At the r²SCAN+rVV10 level, the reaction Si-H* + SiH3(NiPr2) → Si-NiPr2* + SiH4 (ligand's swap with surface hydrogen) on Si(100)-(2×1), with one H on each dimer atom (1.18 nm² cell) (remark: not checked against measurements; a higher saddle may lie on the way) shows an activation barrier (from the adsorbed state) of 1.68 eV, a transition-state energy (relative to the separated reactants) of 1.22 eV, a reverse barrier (from the adsorbed products) of 1.04 eV and an overall barrier (largest rise from any state to a later one, desorption included) of 1.68 eV.
At the PBE0-D3(BJ) on r²SCAN+rVV10 geometries level, the reaction Nb-O + NH3 → Nb-NH2 + H-O of one molecule with one Nb-O bond in a-Nb₂O₅ (one typical bond, r = 2.01 Å, θ(Nb–O–Nb) = 105°/124° to it, nearest neighbors of attacked Nb: 5 O, of leaving O: 3 Nb) (remark: barely checked against measurements; a learned potential made the glass; other bonds change too; probably about 0.2 eV too low, to judge by coupled cluster on molecules; the search is unsure in glasses with a metal; includes the molecule's move from another atom, where it may react more easily) shows an activation barrier (from the molecule's lowest state beside the bond) of 1.74 eV.
According to rev-vdW-DF2//r²SCAN+rVV10, the reaction Zr-O-H* + ZrCl4 → Zr-O-ZrCl3* + HCl (next cycle's ligand exchange; following O-H* + ZrCl4 → O-ZrCl3* + HCl and then O-ZrCl3* + H2O → O-ZrCl2(OH)* + HCl and then O-ZrCl2(OH)* + H2O → O-ZrCl(OH)2* + HCl and then O-ZrCl(OH)2* + H2O → O-Zr(OH)3* + HCl; the grafted Zr is bonded to one O and one OH of the surface) on α-cristobalite SiO₂(101) slab with 4.9 single Si–OH groups per square nanometer of surface (1.63 nm² supercell) (remark: r2SCAN+rVV10 missed its lab check on barriers; a lower path may exist) has an activation barrier (from the adsorbed state) of 1.01 eV, a transition-state energy (relative to the separated reactants) of -0.66 eV, a reverse barrier (from the adsorbed products) of 0.02 eV and an overall barrier (largest rise from any state to a later one, desorption included) of 1.30 eV.
According to HSE06-D3(BJ)//r²SCAN+rVV10 with a CCSD(T) cluster correction, the etch step (*C)3Si• + NF3(g) → (*C)3SiF + NF2(g) (the dangling bond taking F from NF3) on 4H-SiC(0001) with a monolayer of H (one on each outermost Si atom) (0.98 nm² surface cell) (remark: this method missed its lab check on barriers; on the hexagonally stacked one of this polytype's two terraces; semilocal DFT tends to lower or remove radicals' barriers) has an activation barrier (from the adsorbed state) of 0.31 eV, a transition-state energy (relative to the separated reactants) of 0.19 eV, a reverse barrier (from an intermediate) of 4.58 eV and an overall barrier (largest rise from any state to a later one, desorption included) of 0.31 eV.
According to HSE06-D3(BJ)//r²SCAN+rVV10, the reaction N-H* + SiH3(NiPr2) → N-SiH3* + HNiPr2 (first ligand exchange) on amorphous Si3N4 with 4.3 NH2 and 4.3 NH per nm² (1.16 nm² cell) (remark: r2SCAN+rVV10 missed its lab check on barriers; its edge-sharing tetrahedra may be unusually reactive; one patch of a glass that a learned potential made) has an activation barrier (from the adsorbed state) of 1.18 eV, a transition-state energy (relative to the separated reactants) of 0.35 eV, a reverse barrier (from the adsorbed products) of 1.44 eV and an overall barrier (largest rise from any state to a later one, desorption included) of 1.18 eV.
At the rev-vdW-DF2//r²SCAN+rVV10 level, the reaction In(CH3)3(g) → In(CH3)2* + CH3* (dissociative adsorption; In(CH3)2 goes to the Ge rest atom and CH3 to the Ge adatom) at an adatom and the nearest rest atom (bare Ge and bare Ge) on clean Ge(111) 2×2 surface with Ge adatoms (1.66 nm² surface cell) (remark: r2SCAN+rVV10 missed its lab check on barriers) shows an activation barrier (from the adsorbed state) of 0.19 eV, a transition-state energy (relative to the separated reactants) of -0.57 eV and a reverse barrier of 0.83 eV.
At the r²SCAN+rVV10 level, the etch step (*Br)(*OH)GaBr2 → the surface without it + GaBr3(g) (GaBr3 leaving; once the site has reacted with 3 HBr) on bare a-InGaZnO₄ (Ga site with initial bond lengths Ga-O 1.93 Å and Ga-Br 2.28, 2.28, 2.39 Å, breaking the 1.93 Å bond, 1.16 nm² cell) (remark: not checked against measurements; it's only for a move to another site; one patch of a glass that a learned potential made; the saddle may be that of another motion) shows an activation barrier of 1.62 eV, a reverse barrier (from the adsorbed products) of 1.56 eV and an overall barrier (largest rise from any state to a later one, desorption included) of 2.33 eV.
According to HSE06-D3(BJ)//r²SCAN+rVV10, the reaction H2(g) + Cl* → H* + HCl(g) (exchange with a surface group; the molecule's H atom bonds to the surface group's Cl atom, and the rest of the molecule stays on the surface) at a surface Ga atom on otherwise unpassivated GaN(101̄0) surface (neighbouring N site occupied by H, cell area 1.32 nm²) (remark: not checked against measurements; the products lie above the transition state; the saddle covers only part of the step) has an activation barrier (from the adsorbed state) of 0.67 eV, a transition-state energy (relative to the separated reactants) of 0.46 eV and an overall barrier (largest rise from any state to a later one, desorption included) of 1.44 eV.
At the ωB97M-V//r²SCAN+rVV10 level, the ligand transfer F* + AlCl2(CH3) → Cl* + AlFCl(CH3), which hands Cl to a top Al atom (originally bonded to 2 O and 2 F) on fluorinated α-Al2O3(0001), with 10.2 F per nm² (1.37 nm² cell) (remark: r2SCAN+rVV10 missed its lab check on barriers; a higher saddle may lie on the way; a lower path may exist; the starting site has a lower form) shows an activation barrier (from the adsorbed state) of 0.61 eV, a transition-state energy (relative to the separated reactants) of -1.04 eV and a reverse barrier (from the adsorbed products) of 0.36 eV.
According to HSE06-D3(BJ)//r²SCAN+rVV10, the reaction H* + H* → H2(g) (recombinative desorption) at a threefold atom at the trench's edge and the dimer atom that it bears (In-H and As-H) on otherwise adsorbate-free β2(2×4) InAs(001) (2.96 nm² surface cell) (remark: r2SCAN+rVV10 missed its lab check on barriers) has an activation barrier of 1.57 eV and a reverse barrier (from the adsorbed products) of 1.54 eV.
According to ωB97M-V//r²SCAN+rVV10, the reaction O-H* + O-Ta(NMe2)4* → (O)2Ta(NMe2)3* + HNMe2 (later ligand exchange; following O-H* + Ta(NMe2)5 → O-Ta(NMe2)4* + HNMe2; the grafted Ta is bonded to one O of the surface) on hydroxylated hexagonal La₂O₃(0001) (10.0 OH nm⁻²) (1.20 nm² surface cell) (remark: r2SCAN+rVV10 missed its lab check on barriers) has an activation barrier (largest rise from a minimum to a saddle) of 0.42 eV and a reverse barrier (from an intermediate) of 0.18 eV.
At the r²SCAN+rVV10 level, the reaction CCTBA → CO* + C11H10Co2O5* (dissociative adsorption) on uncovered Ta(110) surface (1.23 nm² surface cell) (remark: this method missed its lab check on barriers) shows an activation barrier (from the adsorbed state) of 0.22 eV, a transition-state energy (relative to the separated reactants) of -10.12 eV and a reverse barrier of 0.23 eV.
At the RPBE//r²SCAN+rVV10 level, the etch step *Ru + *O → RuO(g) (the Ru is an adatom, and takes O from the terrace) on Ru(10-10) with 1.1 O per nm² on its terrace (0.92 nm² cell) (remark: not checked against measurements; a structure isn't fully relaxed; its electronic state is in doubt; r2SCAN+rVV10's magnetism here may be an artefact) shows an activation barrier of 0.82 eV and a reverse barrier (from the adsorbed products) of 0.86 eV.
At the HSE06-D3(BJ)//r²SCAN+rVV10 level, the etch step CCl4(g) → CCl3 (on 2 Al) + Cl (on 1 Al), where the CCl3 is held only through its Cl, with no bond from its C to the surface (CCl4 breaking its C-Cl bond) on clean (101̄0) facet of AlN (0.93 nm² surface cell) (remark: not checked against measurements) shows an activation barrier (from the adsorbed state) of 0.53 eV and a transition-state energy (relative to the separated reactants) of -0.49 eV.
At the ωB97M-V//r²SCAN+rVV10 level, the etch step (*C)2(*CH)CH → the surface without it + CH2(g) (CH2 leaving, with its neighbour's H) on diamond(100)-(2×1):H, one H on each dimer atom (1.01 nm² surface cell) (remark: r2SCAN+rVV10 missed its lab check on barriers; a spin crossing wasn't calculated; for the first to leave a perfect terrace; its electronic state is in doubt; no saddle was found; other bonds change too) shows an activation barrier of 11.44 eV.
According to rev-vdW-DF2//r²SCAN+rVV10, the etch step *SH + *SH → *S + H2S(g) (H2S forming from SH and a neighbouring SH; once the site has reacted with 2 HF) on zinc blende ZnS(110), unpassivated (1.22 nm² surface cell) (remark: not checked against measurements; a higher saddle may lie on the way; a lower path may exist; the initial surface may have a lower form; the saddle covers only a later part of the step; the saddle may be that of another motion) has an activation barrier (from the start of the path) of 1.38 eV.
According to rev-vdW-DF2//r²SCAN+rVV10, the etch step *Ta + *OH + HF(g) + NH3(g) → *Ta-F + H2O(g) + NH3(g) (HF turning OH into H2O, with NH3 as the proton's relay) on amorphous Ta₂O₅ with a surface OH density of 4.7 nm⁻² (at a site with one Ta that starts bonded to O at 1.88, O at 1.89, O at 1.90, O at 1.91 and O at 2.05 Å, 1.27 nm² cell) (remark: not checked against measurements; a higher saddle may lie on the way; one patch of a glass that a learned potential made; the saddle covers only a later part of the step; the surface is metastable, as it has a lower form) has an activation barrier (from the start of the path) of 0.02 eV and a transition-state energy (relative to the separated reactants) of -1.84 eV.
At the r²SCAN+rVV10 level, the etch step F2(g) → F (on 1 As) + F (on 1 Ga) (F2 breaking its F-F bond) on clean (110) facet of GaAs (1.35 nm² surface cell) (remark: not checked against measurements; no saddle was found) shows an activation barrier (from the start of the path) of 0.00 eV.
At the RPBE//r²SCAN+rVV10 level, the etch step *YF3 + *O + HF(g) + HF(g) → *YF3-F + *O-H + HF(g) (HF splitting its H-F bond over YF3 and O, with a second HF as the proton's relay) on Y₂O₃(111) (bixbyite), fluorinated with 9.3 F atoms per nm² (1.94 nm² surface cell) (remark: not checked against measurements; the surface has many forms, and lower ones may exist) shows an activation barrier (from the adsorbed state) of 1.23 eV, a transition-state energy (relative to the separated reactants) of 0.41 eV and a reverse barrier (from the adsorbed products) of 0.34 eV.
According to HSE06-D3(BJ)//r²SCAN+rVV10, the reaction Ge2H5* + H* → GeH2* + GeH4(g) (elimination from an adsorbed fragment; the group's GeH3 leaves with the other site's H, and its Ge atom bonds to that site) at the two atoms of one dimer (Ge-Ge2H5 and Ge-H) on otherwise passivated Si(001)-(2×1):H surface (2.36 nm² supercell) (remark: not checked against measurements) has an activation barrier (largest rise from a minimum to a saddle) of 2.43 eV.
At the RPBE//r²SCAN+rVV10 level, the ligand transfer F* + Hhfac → hfac* + HF, which hands hfac to the added Al atom (originally bonded to 5 F) on α-AlF₃(011̄2) with one extra AlF₃ formula unit (1.92 nm² surface cell) (remark: r2SCAN+rVV10 missed its lab check on barriers; a higher saddle may lie on the way; a lower path may exist; the barrier may be largely the molecule's release from another site) shows an activation barrier (from the adsorbed state) of 2.15 eV, a transition-state energy (relative to the separated reactants) of 1.89 eV and a reverse barrier (from the adsorbed products) of 0.12 eV.
At the HSE06-D3(BJ)//r²SCAN+rVV10 level, the reaction SiCl3* → SiCl2* + Cl* (further dissociation; following Si2Cl6 → SiCl3* + SiCl3*; the grafted Si is bonded to one O of the surface; SiCl3 = trichlorosilyl) on bare monoclinic HfO2(-111) (1.31 nm² cell) (remark: not checked against measurements) shows an activation barrier of 0.80 eV and a reverse barrier of 0.84 eV.
According to rev-vdW-DF2//r²SCAN+rVV10, the reaction NH3 → NH2* + H* (dissociative adsorption) on unpassivated InP(110) surface (1.47 nm² surface cell) (remark: r2SCAN+rVV10 missed its lab check on barriers) has an activation barrier (from the adsorbed state) of 1.84 eV, a transition-state energy (relative to the separated reactants) of 0.73 eV and a reverse barrier of 0.20 eV.
At the rev-vdW-DF2//r²SCAN+rVV10 level, the ligand transfer F* + HfCl4 → Cl* + HfFCl3, which hands Cl to a top La atom (originally bonded to 9 F) on LaF3(0001) (1.33 nm² cell) (remark: r2SCAN+rVV10 missed its lab check on barriers; a higher saddle may lie on the way; a lower path may exist) shows an activation barrier (from the adsorbed state) of 0.48 eV, a transition-state energy (relative to the separated reactants) of -1.05 eV, a reverse barrier (from the adsorbed products) of 0.64 eV and an overall barrier (largest rise from any state to a later one, desorption included) of 1.38 eV.
At the PBE0-D3(BJ) on r²SCAN+rVV10 geometries level, the reaction Si-N + HCl → Si-Cl + H-N of one molecule with one Si-N bond in a-Si₄O₅N₂ (local geometry of one site selected for a low transition state: Si–N 1.62 Å, Si–N–Si 142°, 4 N nearest neighbours at the attacked Si, 2 Si at the leaving N) (remark: barely checked against measurements; a learned potential made the glass; probably about 0.2 eV too low, to judge by coupled cluster on molecules; next to no barrier is left with zero-point energy; the attacked bond doesn't fully break) shows an activation barrier (from the molecule's lowest state beside the bond) of 0.06 eV.
According to RPBE//r²SCAN+rVV10, the etch step *AuF + *F → AuF2(g) (the Au is an adatom, and takes F from the terrace) on Au(111) with 0.9 F per nm² on its terrace (1.16 nm² cell) (remark: not checked against measurements) has an activation barrier of 0.26 eV and a reverse barrier (from the adsorbed products) of 0.72 eV.